Computed values

With DFT (r2SCAN), we obtain for Cr₃VO₆ (R3) (start: r²SCAN) an energy gap Eg of the r²SCAN calculation used as input to G₀W₀ of 0.70 eV.